Computed values

a Cs2Al2OSe3(100) slab (space group P-1) was studied in DFT-r2SCAN, where its surface energy per unit area equals 0.10 J m-2.

Within r2SCAN+rVV10, the (001) surface of Sm2Hg2W3O12(SO4) (space group P1) is found to have a surface energy per unit area of 0.43 J m-2.

Within DFT-r2SCAN, a VCr3Si(11-20) slab (space group R3m) is found to have a surface energy per unit area of 2.60 J m-2.

Within DFT-r2SCAN, a Mn3Co4Ge(105) slab (space group I4/mmm) is found to have a surface energy per unit area of 2.33 J m-2.

Within DFT-r2SCAN, a Cs8AlO4(112) slab (space group I-42m) (remark: perhaps lowered by a distortion) is found to have a surface energy per unit area of 0.03 J m-2.

a Ta3Ir4In2Sb3(221) slab (space group P-43m) was studied in r2SCAN+rVV10 (remark: may be polar), where its surface energy per unit area equals 2.04 J m-2.

Within DFT-r2SCAN, a ZnAl3(311) slab (space group Pm-3m) is found to have a surface energy per unit area of 1.02 J m-2.

a Nb11Bi2(001) slab (space group I4/mmm) was studied in DFT-PBEsol, where its surface energy per unit area equals 0.19 J m-2.